DFT results

compound	functional	remark	forward barrier E_a,fwd, referenced to the adsorbed reactant [eV]	energy of the activated complex relative to the reactant in the gas phase [eV]
*N₂O → *N₂ + *O over Co(0001)	optB88-vdW//rev-vdW-DF2	the same calculation in rev-vdW-DF2 missed its lab check	0.04	-0.78